DFT results

Pt3Te8 [R-3], neutral Te vacancy (2-fold site), 33-atom cell / GGA-PBEsol / density of states within about 0.4 eV of the Fermi energy 0.501 states/eV per atom